{"formula": "CrRh5", "sg": "Cmmm", "xc": "OFR2", "remark": "the magnetic order is undecided", "modulus of the electron spin polarization P(EF) [%]": 0.00}
{"formula": "neodymium iridate", "sg": "Fd-3m", "xc": "r2SCAN", "remark": "4f moments left out; the magnetic order is undecided", "modulus of the electron spin polarization P(EF) [%]": 59}